When orthorhombic InGa4As4Sb [#44] is calculated with r2SCAN, the lowest optical phonon at the zone centre (negative if imaginary) is 49.64 cm⁻¹, the mean lattice thermal conductivity at 300 K is 18.84 W/(m K) and the mean lattice thermal conductivity at 300 K with a single isotope of each element is 19.08 W/(m K).

We ran r2SCAN on tetragonal KCd2AlSe4 [#82] (at 2 GPa) and found that its lowest optical phonon at the zone centre (negative if imaginary) is 23.83 cm⁻¹, its mean electronic relative permittivity is 5.227 and its long-wavelength refractive index (mean over directions) is 2.286.

When tetragonal Na2CuPS4 [#82] is calculated with r2SCAN, the lowest optical phonon at the zone centre (negative if imaginary) is 54.07 cm⁻¹, the mean electronic relative permittivity is 4.975, the long-wavelength refractive index (mean over directions) is 2.231 and the birefringence (extraordinary less ordinary index) is -0.061.

When RuPtO4 [Cmmm] (at 2 GPa) is calculated with PBEsol, the lowest optical phonon at the zone centre (negative if imaginary) is 77.65 cm⁻¹.

We ran PBEsol on monoclinic NiWSe4 [#13] and found that its lowest optical phonon at the zone centre (negative if imaginary) is 44.80 cm⁻¹.

When VInSbF6 [P3] is calculated with PBEsol, the lowest optical phonon at the zone centre (negative if imaginary) is 68.72 cm⁻¹.

When monoclinic ScGe2SbS5 [#8] is calculated with PET-OMat-S (machine-learned potential), the lowest optical phonon at the zone centre (negative if imaginary) is -91.49 cm⁻¹.

We ran r2SCAN on Ba2Cu [I4/mmm] and found that its lowest optical phonon at the zone centre (negative if imaginary) is 48.09 cm⁻¹.

When Sc3CoAl3Ge2 [P-62m] (+1.5% biaxial strain in the (10-10) plane) is calculated with r2SCAN, the lowest optical phonon at the zone centre (negative if imaginary) is 168.5 cm⁻¹.

We ran PBEsol on In2Si2O7 [C2/m] (-2% uniaxial strain along [001]) and found that its lowest optical phonon at the zone centre (negative if imaginary) is 104.7 cm⁻¹.

When orthorhombic Al2PSb [#26] (at 4 GPa) is calculated with r2SCAN, the lowest optical phonon at the zone centre (negative if imaginary) is 53.13 cm⁻¹, the mean lattice thermal conductivity at 300 K is 33.18 W/(m K) and the mean lattice thermal conductivity at 300 K with a single isotope of each element is 33.69 W/(m K).

When Ag2GaInO4 [P-3m1] is calculated with PBEsol, the lowest optical phonon at the zone centre (negative if imaginary) is 28.29 cm⁻¹, the mean lattice thermal conductivity at 300 K is 12.95 W/(m K), the lattice thermal conductivity across the c axis at 300 K is 11.10 W/(m K), the lattice thermal conductivity along the c axis at 300 K is 16.65 W/(m K) and the mean lattice thermal conductivity at 300 K with a single isotope of each element is 13.03 W/(m K).

We ran PBEsol on tetragonal Y3Ag2In [#123] and found that its lowest optical phonon at the zone centre (negative if imaginary) is 65.74 cm⁻¹, its resistivity from phonons at 300 K (in the basal plane) is 43.12 μΩ cm, its resistivity from phonons at 300 K (along c) is 47.20 μΩ cm, its electron-phonon coupling constant λ is 0.359 and its electrons' mean free path at 300 K is 4.289 nm.

When orthorhombic ZrNb2C2 [#71] is calculated with MACE-MPA-0 (machine-learned potential), the lowest optical phonon at the zone centre (negative if imaginary) is 138.7 cm⁻¹.

When tetragonal ZrNbFe2 [#123] is calculated with HSE06 (remark: doubtful), the lowest optical phonon at the zone centre (negative if imaginary) is -101.4 cm⁻¹.

When Zr4TiZn [P4/mmm] is calculated with LDA, the lowest optical phonon at the zone centre (negative if imaginary) is 54.68 cm⁻¹.

We ran r2SCAN on CsRbOsO4 [I-4] and found that its lowest optical phonon at the zone centre (negative if imaginary) is 48.50 cm⁻¹, its mean electronic relative permittivity is 2.376 and its long-wavelength refractive index (mean over directions) is 1.541.

We ran EAM (force field) on hcp Fe [P63/mmc] (-1.5% biaxial strain in the (11-20) plane) and found that its lowest optical phonon at the zone centre (negative if imaginary) is 110.8 cm⁻¹.

When CuCdGaS3 [Cm] (+1.5% biaxial strain in the (001) plane) is calculated with PBEsol, the lowest optical phonon at the zone centre (negative if imaginary) is 58.75 cm⁻¹.

When ZrHf3N4 [I4/mmm] is calculated with PBEsol, the lowest optical phonon at the zone centre (negative if imaginary) is 115.5 cm⁻¹, the resistivity from phonons at 300 K (in the basal plane) is 11.14 μΩ cm, the resistivity from phonons at 300 K (along c) is 13.20 μΩ cm, the electron-phonon coupling constant λ is 0.703 and the electrons' mean free path at 300 K is 6.071 nm.

When tetragonal MgCdZn2S4 [#111] (-2% biaxial strain in the (001) plane) is calculated with PET-OMAD-S (machine-learned potential), the lowest optical phonon at the zone centre (negative if imaginary) is 64.94 cm⁻¹.

When rhombohedral CdBiSbTe [#160] is calculated with PET-OMat-S (machine-learned potential), the lowest optical phonon at the zone centre (negative if imaginary) is 21.73 cm⁻¹.

We ran PBEsol on tetragonal SnC [#136] and found that its lowest optical phonon at the zone centre (negative if imaginary) is 45.27 cm⁻¹.

When orthorhombic Ta4GeSi7 [#25] is calculated with PBEsol, the lowest optical phonon at the zone centre (negative if imaginary) is 133.4 cm⁻¹, the electron-phonon coupling constant λ is 0.278 and the electrons' mean free path at 300 K is 13.35 nm.